Simulation summary

As_W defect in a free-standing 2H-WS2 monolayer by rev-vdW-DF2 (remark: such values missed their lab check) → trap level E_t − E_v (0/+1) -0.01 eV, trap depth E_c − E_t (0/+1) 1.87 eV, (+1/0) charge transition level relative to the vacuum level -5.94 eV, trap level E_t − E_v (-1/0) 0.94 eV, trap depth E_c − E_t (-1/0) 0.92 eV, (0/-1) charge transition level relative to the vacuum level -4.99 eV
a single Au adatom on monolayer h-BN under 3% of biaxial tension by r2SCAN+rVV10 (remark: this method missed its lab check on metal adatoms) → E_b of the adatom relative to the free atom (negative = bound) -0.598 eV
CH3CH(CH3)NCHCHNC(CH2)CH3 adsorbed on Ni/Si-terminated NiSi(010) (axes b < a < c) by optB88-vdW//rev-vdW-DF2 (remark: the same calculation in rev-vdW-DF2 missed its lab check) → E_ads (negative if bound) -4.16 eV, formation energy w.r.t. CH4(g) + NH3(g) + H2(g) 5.33 eV
Ge(001)-(2×1):H, reaction SnCl2(g) + H* → SnHCl2* (insertion in a surface bond) at a surface Sn atom next to Ge, 2.56 nm² slab cell by HSE06-D3(BJ)//r2SCAN+rVV10 with a ωB97M-V cluster correction (remark: not checked against measurements) → E_a (relative to the adsorbed state) 1.36 eV, ΔE_TS with reactants at infinite separation as reference 0.50 eV, E_a,rev 1.41 eV, max(E_j − E_i) over all states i and later states j of the reaction path 1.36 eV
the gas-phase dissociative ionization e⁻ + W(vtms)(CO)4 → W(vtms)(CO)3⁺ + CO + 2 e⁻, vtms: vinyltrimethylsilane by ωB97M-V//ωB97X-D3(BJ) (remark: not checked against measurements; far from the other functionals) → thermochemical threshold at 0 K 8.30 eV
the aqueous cleavage of the Si-N bond of SiF3-N(SiH3)2 (a cluster model of silicon nitride) by HF, 6 further explicit waters, etchant at 1 mol/L, associative path by PBE0-D3(BJ)/SMD//B3LYP-D4 (remark: this method missed its lab check; no saddle was found, so a constrained structure stands in for it) → ΔG_TS1 referenced to the separate reactants (Si–F bond making and H transfer, T = 25 °C) 33.4 kJ/mol
AlCp adsorbed on Al-terminated NiAl(100) by rev-vdW-DF2 (remark: this method missed its lab check on binding energies; an adsorbate's ring lies on the surface, and has nearly left its metal) → adsorption Gibbs free energy ΔG_ads(T, p) at T = 200 °C and p = 10 Pa, harmonic approximation -1.24 eV, adsorption Gibbs free energy ΔG_ads(T, p) at T = 300 °C and p = 10 Pa, harmonic approximation -0.95 eV, adsorption Gibbs free energy ΔG_ads(T, p) at T = 400 °C and p = 10 Pa, harmonic approximation -0.67 eV
α-Al2O3(1-102) (hydroxylated, terminal OH: 4.1 nm⁻², bridging OH: 4.1 nm⁻²), band of the O-H stretch of OH bonded to Al (one mode per cell) at the reacting site before the step O-H* + SiMe3(NMe2) → O-SiMe3* + HNMe2, lateral cell size 1.2 nm² by r2SCAN+rVV10 (remark: not checked against measurements) → out-of-plane IR intensity per cell 16 km/mol
NbAl3 (niobium trialuminide) (space group I4/mmm), Nb-site Co (Co_Nb) by optB86b-vdW on r2SCAN geometries (remark: not checked against measurements) → defect formation energy of dissolved Co, chemical potentials fixed by bulk Co and bulk Nb 1.53 eV
N2H4 on acac-precovered Ru(10-15) (1.8 acac/nm²), 1.69 nm² cell, acac: acetylacetonate by rev-vdW-DF2 (remark: this method missed its lab check on clean surfaces) → E_ads (negative if bound) -2.55 eV
the first transition state in the aqueous oxidation of the Si-Si bond of SiH2-SiH2 in the ring SiH2(SiH2)4 (a cluster model of amorphous silicon) by peracetic acid, 3 further explicit waters, etchant at 1 mol/L, multistep oxidation; at this point: Si-O forms and 3 H transfers by B3LYP-D4/C-PCM → length of the Si–Si bond to the leaving group 2.366 Å, absolute value of the imaginary frequency 223 1/cm, length of the partially formed Si-O bond 2.017 Å, ∠(incoming group···central atom–leaving group) 85 °
unsupported 6-cation-layer HfO2 (001) slab cleaved from the tetragonal P42/nmc phase, H2O adsorbed on both surfaces at 4 per 25 Å² each, indexed to lattice parameters 3.6, 3.6 and 5.2 Å by r2SCAN on r2SCAN+rVV10 geometries (remark: the same calculation in r2SCAN+rVV10 missed its lab check; it may have no barrier to the lower form; only metastable) → surface formation energy (mean of both faces, relative to the crystal and free H2O at 0 K) -0.8 J m⁻²
Ag (space group Fm-3m), Li on Ag's site by optB86b-vdW on r2SCAN geometries (remark: not checked against measurements) → solution energy of Li relative to bulk Li -0.53 eV
initially bare ZrN(100) with 2.4 N per nm² removed and 3 Cl put in place of each, lateral cell area of 0.84 nm² by rev-vdW-DF2//r2SCAN+rVV10 → work function 5.45 eV, work-function difference, modified minus unmodified surface 2.72 eV
bare GaAs(110), etch step *AsH + HBr(g) → Br (on 1 Ga) + *AsH-H (HBr splitting its H-Br bond; once the site has reacted with 1 HBr), 1.35 nm² cell by RPBE//r2SCAN+rVV10 (remark: not checked against measurements) → ΔE (separated reactants → product) -0.01 eV
YAG (YAG) (space group Ia-3d), Al-site Co (Co_Al), substitutional 16a site bonded to 6 O, mean bond length at the site 1.92 Å, atoms exchanged with the pure elemental phases by rev-vdW-DF2 with HSE06 band edges (remark: not checked against measurements) → defect formation enthalpy with the Fermi energy at midgap 5.64 eV, equilibrium charge state for a mid-gap Fermi level 0.00 e
hydroxylated α-quartz SiO2(0001) (9.7 geminal OH/nm²), F atom (bonded to Si; one of 2 alike) of intact adsorbed SiF2, coverage 0.70 × 10¹⁴ cm⁻² by r2SCAN+rVV10 → r(F-Si) 1.64 Å, height above the topmost non-hydrogen atom of the adsorbate-free surface 1.5 Å
Ni3Si (trinickel silicide) (space group Pm-3m), L1_2 phase, under uniaxial tensile stress along [110] by r2SCAN meta-GGA (remark: past the first instability in r2SCAN) → deformation energy ΔE at 5% strain in tension 21.2 meV/atom, deformation energy ΔE at 7.5% strain in tension 42.1 meV/atom, deformation energy ΔE at 8.1% strain in tension 47.7 meV/atom, deformation energy ΔE at 8.8% strain in tension 53.6 meV/atom, deformation energy ΔE at 9.3% strain in tension 58.7 meV/atom, deformation energy ΔE at 10% strain in tension 65.5 meV/atom
clean W(110), C atom (bonded to 2 H and C, and to 3 W of the surface; one of 2 alike) of intact adsorbed (2,4-dimethylpentadienyl)(ethylcyclopentadienyl)ruthenium, coverage 0.88 × 10¹⁴ cm⁻² by RPBE ΔSCF on r2SCAN+rVV10 geometries (remark: its lab check passed, but had no case like this; partly dissociated, with a bond stretched by over 18%) → C 1s core-level binding energy (CLBE, Fermi-level reference, aligned to one measured peak) 284.53 eV
monoclinic zirconia, Si–C defect pair (Si_Zr–C_O), charge -1, spin 1/2, on the O site with 4 Zr at a mean 2.21 Å, about C1 symmetry, nucleus: O with 3 Zr at 2.07 to 2.13 Å, 2.58 Å from the atom with the most spin by PBEsol on HSE06 geometries (remark: this charge is never the stable one) → isotropic ¹⁷O hyperfine constant A_iso -21.6 MHz, uniaxial hyperfine constant b of the oxygen-17 nucleus (A∥ = a + 2b) -13.4 MHz, ¹⁷O C_Q 1.14 MHz, Voronoi spin population of the atom 0.089 electrons
amorphous indium gallium zinc oxide with an atomic ratio of In:Ga:Zn = 3:2:1, In atom (bonded to 5 O; to 6 O without the defect; 3.83 Å from the defect) at an O vacancy (charge 0; the missing O was bonded to 1 In and 2 Ga; nearest metals In at 1.7 Å, Ga at 1.8 Å, Ga at 2.6 Å, Ga at 3.1 Å and In at 3.8 Å) by r2SCAN meta-GGA (remark: not checked against measurements; a learned potential made the glass; with the core hole its sign may differ) → In 1s BE shift (initial state only) vs. mean In BE of the defect-free film 0.37 eV, initial-state In 1s core-level shift (CLS) from the same atom's binding energy in the pristine structure 0.19 eV
non-crystalline Ga-Zn oxide of metal composition Ga:Zn = 2:1, Ga atom (bonded to 4 O at 1.80 to 1.85 Å), pristine, quenched model 3 by LAK on r2SCAN geometries (remark: such values missed their lab check; a learned potential made the glass) → ⁷¹Ga quadrupolar coupling constant C_Q 10.6 MHz
Al4Sb3As (space group P-43m), Ni in an interstitial position (Ni_i), alloy with an ordered atomic arrangement by r2SCAN+rVV10 with HSE06 band edges (remark: a lower state may be missing; a charge may not be stable; such peaks were too low in GaN) → E_em (radiative e⁻ capture, initial charge +1) 0.47 eV
H on RuAl(100), Al-terminated and precovered with 14.9 H adatoms/nm², simulation cell of 1.07 nm² in the surface plane by rev-vdW-DF2 → minimum adsorbate–surface H–Ru distance 1.68 Å
α-tellurium dioxide (space group P4_12_12), Au in an interstitial position (Au_i), best-case growth conditions for incorporation, μ_Au = 0 eV with the elemental standard state as zero by r2SCAN with HSE06 band edges (remark: a lower state may be missing; an unsure finite-size correction; not checked against measurements) → charge-state +3 formation energy (E_F at the VB maximum) -1.33 eV
N2O adsorbed on Ir(111) precovered with 1.9 hfac per nm², 1.61 nm² cell, hfac: hexafluoroacetylacetonate by r2SCAN+rVV10//rev-vdW-DF2 (remark: the same calculation in rev-vdW-DF2 missed its lab check on clean surfaces) → E_ads (negative if bound) -0.73 eV
HfSiO4 (space group I41/amd), P on Si's site next to P on Si's site, charge -1, spin 1/2, about C1 symmetry, nucleus: O with 1 P at 1.72 Å and 2 Hf at 2.11 to 2.12 Å, 1.72 Å from the atom with the most spin, the higher in isotropic coupling's size of 2 such by PBEsol on HSE06 geometries (remark: this charge is never the stable one) → isotropic ¹⁷O hyperfine constant A_iso -94.4 MHz, uniaxial hyperfine constant b of the oxygen-17 nucleus (A∥ = a + 2b) -15.2 MHz, ¹⁷O C_Q -3.65 MHz, Voronoi spin population of the atom 0.107 electrons
an O vacancy near the interface of nitrided SiO2 on Si(001), 0.9 Å into the Si from interface 1, at a site bonded to 2 Si by HSE06 hybrid DFT (remark: one site in one model) → net spin magnetic moment in charge state -1 1 μB, shortest Si-Si distance across the vacancy in charge state -1 4.45 Å, peak single-atom spin from Hirshfeld population analysis, on Si, in the -1 charge state 0.55 μB
bare (10-10) surface of GaN, ordered monolayer of the amine C10H6F17N (R-NH2 → RNH2*, R = 1H,1H,2H,2H-perfluorodecyl), 1-molecule cell, 2.03 molecules/nm² by rev-vdW-DF2 (remark: this kind of calculation missed its lab check; such tilts were far too large; protons moved, so the layer isn't quite the equation's product) → tail tilt angle θ from the surface normal 63 °
aqueous [La(C2H4NO2)2(H2O)5]⁺, capped square antiprismatic, singlet, ligand bound by 2 amine N and 2 carboxyl O; ligand, in any protonation state: glycinate by ωB97M-V/SMD//B3LYP-D4 with no outer waters → Wiberg bond index (WBI) for La–O(carboxyl) 0.34, La–ligand Wiberg bond order (amine N donor) 0.27, smallest WBI between La and a coordinated water molecule 0.21, maximum La–OH₂ Wiberg bond index 0.24
4H-silicon carbide (space group P6_3mc), Si-site vanadium neighboring Si-site As, 4H polytype, charge +1, spin 1/2, on the hexagonal site of Si and the quasi-cubic site of Si, about Cs symmetry, nucleus: C with 3 Si at 1.86 to 1.89 Å and 1 V at 1.94 Å, 1.94 Å from the atom with the most spin, mean of 2 alike by HSE06 hybrid DFT → smallest-magnitude principal value of the ¹³C hyperfine tensor -16.5 MHz, ¹³C hyperfine tensor eigenvalue with the second-largest absolute value -19.0 MHz, principal ¹³C hyperfine coupling constant of largest magnitude -19.6 MHz, core-polarization contribution to the ¹³C isotropic hyperfine coupling constant 4.45 MHz
GaAl3P4 (space group P-43m), Ga-site Ta (Ta_Ga), alloy with an ordered atomic arrangement by HSE06 hybrid DFT → highest stable charge state 2 e, minimum stable charge q_min 0.00 e